V3AgS6 (R-3), (11-20) surface, 10.9 Å film
functional: PET-OMat-S (machine-learned potential)
remark: doubtful: the cells may differ in a second way, such as a distortion that only some of them made, so their differences needn't come from the stated change
surface energy: 0.2 J/m2

Cu₆Pt(101̄1) surface (R3̄m, no. 166), 3.5-Å-thick slab
functional: MEAM (force field)
surface energy: 1.2 J/m2

Ca₅SrS₆(010) surface (C2/m, no. 12), 12.1-Å-thick slab
functional: PET-MAD-S 1.6+D3(BJ) (machine-learned potential)
surface energy: 1.2 J/m2

AlGaIn₂S₆(010) surface (C2/c, no. 15), 7.8-Å-thick slab
functional: r²SCAN
surface energy: 0.3 J/m2

Zn₉CaSr₂(100) surface (C2/m, no. 12), 9.0-Å-thick slab
functional: r²SCAN+SOC
remark: doubtful: it includes the strain energy of another functional's geometry
surface energy: 0.7 J/m2

CuLaSrSe₃(010) surface (P2₁/m, no. 11), 6.2-Å-thick slab
functional: GGA-PBEsol
surface energy: 0.8 J/m2

Zn₂HgSSe₂(100) surface (I4̄m2, no. 119), 6.0-Å-thick slab
functional: GGA-PBEsol
surface energy: 0.4 J/m2

InTlF₃(110) surface (C2/m, no. 12), 8.4-Å-thick slab
functional: LDA
remark: doubtful: it includes the strain energy of another functional's geometry
surface energy: 0.4 J/m2

Fe₂BaSe₄(100) surface (I4/m, no. 87), 11.5-Å-thick slab
functional: r²SCAN
remark: doubtful
surface energy: -0.6 J/m2

Zr2Ti3Si4 (P21/c), (010) surface, 13.5 Å film
functional: r²SCAN
surface energy: 2.5 J/m2

ZnCu₂Mg₄(0001) surface (R3̄m, no. 166), 21.1-Å-thick slab
functional: GGA-PBEsol
surface energy: 0.9 J/m2

Au₃Pt(112̄0) surface (R3̄m, no. 166), 4.3-Å-thick slab
functional: EAM (force field)
surface energy: 0.8 J/m2

LaLi₃As₂(101̄0) surface (P3̄m1, no. 164), 18.7-Å-thick slab
functional: HSE
surface energy: 1.1 J/m2

Ir2PdSn4 (R-3m), (10-11) surface, 7.2 Å film
functional: r²SCAN+D3(BJ)-ATM
remark: doubtful: it includes the strain energy of another functional's geometry
surface energy: 1.1 J/m2

Sn₄Ni₂Co(001) surface (C2/m, no. 12), 10.0-Å-thick slab
functional: r²SCAN
surface energy: 0.9 J/m2

In₅N₃As₂(112̄0) surface (R3̄m, no. 166), 5.2-Å-thick slab
functional: GGA-PBEsol
surface energy: 0.7 J/m2